At the r²SCAN+rVV10 level, gadolinium oxychloride (R-3m, no. 166) shows a volume of 19.9 Å^3/atom.